When the model's 20 Hf atoms bonded to six O in the amorphous HfO2 in a stack of amorphous HfO2 film on a monolayer of WS2 is calculated with PBEsol on HSE06+D3(BJ) geometries (remark: atoms' shifts narrowly missed their lab check; one small model of the interface; the frozen core made Hf's shifts 21% too large in test molecules), the mean initial-state Hf 4f binding-energy shift (relative to the mean line inside the amorphous HfO2) is -0.14 eV, the lowest initial-state Hf 4f binding-energy shift (relative to the mean line inside the amorphous HfO2) is -0.84 eV and the highest initial-state Hf 4f binding-energy shift (relative to the mean line inside the amorphous HfO2) is 0.38 eV.
We ran PBEsol on HSE06 geometries on the model's 2 Hf atoms bonded to six O in the orthorhombic Hf0.5Zr0.5O2 in a stack of orthorhombic Hf0.5Zr0.5O2(100) on amorphous SiO2 (remark: atoms' shifts narrowly missed their lab check; one small model of the interface; the alloy is an ordered stand-in; the frozen core made Hf's shifts 21% too large in test molecules) and found that its mean initial-state Hf 4f binding-energy shift (relative to the mean line inside the orthorhombic Hf0.5Zr0.5O2) is 0.22 eV, its lowest initial-state Hf 4f binding-energy shift (relative to the mean line inside the orthorhombic Hf0.5Zr0.5O2) is 0.08 eV and its highest initial-state Hf 4f binding-energy shift (relative to the mean line inside the orthorhombic Hf0.5Zr0.5O2) is 0.37 eV.
When the model's 3 Hf atoms bonded to six O in the monoclinic HfO2(010) in a stack of monoclinic HfO2(010) between Pt(111) electrodes is calculated with PBEsol on r2SCAN geometries (remark: atoms' shifts narrowly missed their lab check; one small model of the interface; the shift's zero is unsure by a few tenths of an eV; the frozen core made Hf's shifts 21% too large in test molecules), the mean initial-state Hf 4f binding-energy shift (relative to the mean line 3 to 5.5 Å from the metal in the monoclinic HfO2(010)) is -0.37 eV, the lowest initial-state Hf 4f binding-energy shift (relative to the mean line 3 to 5.5 Å from the metal in the monoclinic HfO2(010)) is -0.65 eV and the highest initial-state Hf 4f binding-energy shift (relative to the mean line 3 to 5.5 Å from the metal in the monoclinic HfO2(010)) is 0.00 eV.
When the model's 40 Hf atoms bonded to seven O in the monoclinic HfO2(010) in a stack of TiN(001)/monoclinic HfO2(010)/TiN(001) capacitor with excess oxygen (3.7 atoms/nm²) is calculated with PBEsol on r2SCAN geometries (remark: atoms' shifts narrowly missed their lab check; one small model of the interface; the shift's zero is unsure by a few tenths of an eV; the frozen core made Hf's shifts 21% too large in test molecules), the mean initial-state Hf 4f binding-energy shift (relative to the mean line 3 to 5.5 Å from the metal in the monoclinic HfO2(010)) is -0.04 eV, the lowest initial-state Hf 4f binding-energy shift (relative to the mean line 3 to 5.5 Å from the metal in the monoclinic HfO2(010)) is -0.27 eV and the highest initial-state Hf 4f binding-energy shift (relative to the mean line 3 to 5.5 Å from the metal in the monoclinic HfO2(010)) is 0.10 eV.
We ran PBEsol on r2SCAN geometries on the model's 8 Hf atoms bonded to eight O in the amorphous HfO2 in a stack of amorphous HfO2 between Ti3AlC(001) electrodes (remark: atoms' shifts narrowly missed their lab check; one small model of the interface; the stack's own moments are left out; the shift's zero is unsure by a few tenths of an eV; the frozen core made Hf's shifts 21% too large in test molecules) and found that its mean initial-state Hf 4f binding-energy shift (relative to the mean line 3 to 5.5 Å from the metal in the amorphous HfO2) is 0.15 eV, its lowest initial-state Hf 4f binding-energy shift (relative to the mean line 3 to 5.5 Å from the metal in the amorphous HfO2) is -0.17 eV and its highest initial-state Hf 4f binding-energy shift (relative to the mean line 3 to 5.5 Å from the metal in the amorphous HfO2) is 0.62 eV.
We ran PBEsol on HSE06 geometries on the model's 18 Hf atoms bonded to six O in the amorphous HfO2 in a stack of amorphous La2O3/amorphous HfO2 heterostructure (remark: atoms' shifts narrowly missed their lab check; one small model of the interface; the frozen core made Hf's shifts 21% too large in test molecules) and found that its mean initial-state Hf 4f binding-energy shift (relative to the mean line inside the amorphous HfO2) is -0.18 eV, its lowest initial-state Hf 4f binding-energy shift (relative to the mean line inside the amorphous HfO2) is -0.78 eV and its highest initial-state Hf 4f binding-energy shift (relative to the mean line inside the amorphous HfO2) is 0.38 eV.